Task: estimate the DD-PBE0 on HSE06 geometries result for zirconium-site lanthanum adjacent to oxygen-site fluorine in HZO (HfZrO₄) (No. 7) (polar orthorhombic phase, Hf and Zr in alternate (001) planes, charge -1, spin 1/2, on the O site with 1 Hf and 2 Zr at a mean 2.11 Å, about C1 symmetry, nucleus: Zr with 7 O at 2.07 to 2.22 Å, 3.3 Å from the atom with the most spin) (remark: not checked against measurements; this charge is never the stable one; the sign means little, as η is near 1).
Answer: ⁹¹Zr quadrupole coupling constant CQ -11.0 MHz

Task: estimate the r²SCAN on HSE06 geometries result for zirconium-site lanthanum adjacent to zirconium-site germanium in monoclinic zirconia (charge 0, spin 1/2, about C1 symmetry, nucleus: Zr with 7 O at 2.06 to 2.21 Å, 2.18 Å from the atom with the most spin) (remark: a lower, rearranged state exists).
Answer: ⁹¹Zr quadrupole coupling constant CQ -25.9 MHz and local spin population from Voronoi analysis -0.006 electrons